First-principles data

Formula, Case, Method, Remark, O 1s XPS binding energy shift vs. the mean over O atoms in the defect-free film [eV]
amorphous phase of InGaZnO4 (3 K/ps quench), "O atom (neighbours Ga at 1.86 Å (which has 3 O), Zn at 1.93 Å (4 O), In at 2.15 Å (5 O); 2.1 Å from the defect) at an O vacancy (charge 0; the missing O was bonded to 3 Ga; nearest metals Ga at 1.7 Å, Ga at 1.9 Å, Ga at 2.4 Å, Ga at 2.8 Å and Zn at 3.3 Å)", HSE06 ΔSCF on r2SCAN geometries, not checked against measurements; a learned potential made the glass, -0.41